When GaZn<sub>15</sub>Mg<sub>7</sub>NaN<sub>16</sub> [P3m1] is calculated with r2SCANh, the magnetization M is 0.00 Bohr magnetons per atom.